r2SCAN predicts that GaFeLa₃S₇ [P6₃, No. 173] has an electron effective mass along the c axis of 2.4 mₑ.
r2SCAN+U gives WYSrBaO₆ [P2, No. 3] an effective mass of electrons at an angle of 4° to [101̄] of 0.58 mₑ and an effective mass of electrons at an angle of 4° to [101] of 0.59 mₑ.
r2SCAN+rVV10 gives α-ammonium dinitramide (N₄H₄O₄) a me* along b of 4.4 mₑ, an effective electron mass at 14° to the ab-plane normal of 5.7 mₑ and an electron effective mass at 14° from the a axis of 6.7 mₑ.
r2SCAN+rVV10 predicts that Tl2SnCl2F2 [I4/mmm] has a me* (∥ ab) of 1.3 mₑ and an electron effective mass along the c axis of 0.39 mₑ.
r2SCAN predicts that BaGeN₂ [I4̄2d, No. 122] has a me* (∥ ab) of 1.2 mₑ and an electron effective mass along the c axis of 0.79 mₑ.
r2SCAN+U gives inverse spinel Ga₂NiO₄ [P4₁22, No. 91] a me* (∥ ab) of 0.29 mₑ and an electron effective mass along the c axis of 0.29 mₑ.
r2SCAN+rVV10 predicts that CaIn2I4 [C2/m] has an electron effective mass at 17° from the a axis of 0.88 mₑ, a me* along b of 0.97 mₑ and an effective electron mass at 17° to the ab-plane normal of 1.5 mₑ.
r2SCAN+U+rVV10 predicts that CrOCl [Pmmn, No. 59] has a me* along b of 1.2 mₑ, an electron m* (∥ a) of 1.7 mₑ and an electron effective mass along the c axis of 7.9 mₑ.
r2SCAN+rVV10 predicts that FeBa₂S₃ [Pnma, No. 62] has a me* along b of 16 mₑ, an electron m* (∥ a) of 21 mₑ and an electron effective mass along the c axis of 48 mₑ.
r2SCAN predicts that Ba₅B₃O₉F [Pnma, No. 62] has an electron m* (∥ a) of 0.53 mₑ, a me* along b of 0.67 mₑ and an electron effective mass along the c axis of 0.67 mₑ.
r2SCAN+U gives Sr9Cr5O18 [Cmc21] an electron effective mass along the c axis of 18 mₑ and a me* along b of 19 mₑ.
r2SCAN gives Mg₂C₃ [C2/m, No. 12] an effective electron mass at 7° to the ab-plane normal of 0.17 mₑ, a me* along b of 0.56 mₑ and an electron effective mass at 7° from the a axis of 1.5 mₑ.
r2SCAN+rVV10 predicts that Y5GaS9 [P-1] has an electron effective mass at 8° from the a axis of 0.51 mₑ, a me* at 13° from b of 0.72 mₑ and an effective electron mass at 9° to the ab-plane normal of 1.0 mₑ.
r2SCAN+rVV10 predicts that C₁₆H₂₄Mn₃N₂₂O₁₀ [P1̄, No. 2] has an electron effective mass at 3° from the normal to the bc plane of 8.9 mₑ and an effective mass of electrons at an angle of 3° to the crystallographic c axis of 20 mₑ.
r2SCAN+rVV10 predicts that Cd4TeS3 [R3m] has a me* (∥ ab) of 0.12 mₑ and an electron effective mass along the c axis of 0.15 mₑ.
r2SCAN predicts that TbBa₂O₃Cl [P4/nmm, No. 129] has a me* (∥ ab) of 0.55 mₑ and an electron effective mass along the c axis of 4.9 mₑ.